Compound; System; Theory; Remark; Nuclear quadrupole coupling constant C_Q of ⁷¹Ga [MHz]; Asymmetry parameter of the nuclear quadrupole interaction
InGaZnO₄ (amorphous); "Ga atom (with a share of the trapped electrons; neighbours O at 1.94, 1.95 and 1.97 Å; nearest metal Zn at 2.44 Å; 1.47 Å from the defect) at an O vacancy holding one H (charge -1; as H on metal; the missing O was bonded to 3 In and 1 Ga; nearest metals Ga at 1.5 Å, Zn at 1.9 Å, Ga at 2.2 Å, Zn at 3.2 Å and Ga at 3.3 Å)"; HSE06 on r2SCAN geometries; "such values missed their lab check; a learned potential made the glass; metals trap two of the electrons, and in HSE06 such forms are almost never as stable as charge +1; the sign means little, as η is near 1"; 16.3; 0.92